Simulation summary

Compound; Symmetry; Method; zz component of the Y electric-field-gradient tensor in its principal axis system [×10²¹ V/m²]; (V_xx − V_yy)/V_zz at the Y site
AuSe₂Y; Pmn2₁; r2SCAN+rVV10; 3.57; 0.08